First-principles data

At the r2SCAN+rVV10 level, a surface Zn atom (bonded to 3 O, and to O of the adsorbate; 1.3 Å below the adsorbate-free surface's top heavy atom) beside the adsorbed product of the step O-SnMe3* + H2O → O-SnMe2(OH)* + CH4 (earlier: SnMe4 binds at O-H and loses Me as CH4) on hydroxylated wurtzite ZnO(0001), with 5.6 bridging OH per nm² (coverage 0.92 per nm²) (remark: the slab has an unscreened polarization field; the product may have lower forms) shows a shortest bond length Zn-O of 1.95 Å, a longest bond length Zn-O of 1.97 Å and a bond length Zn-O (to the adsorbate) of 2.03 Å.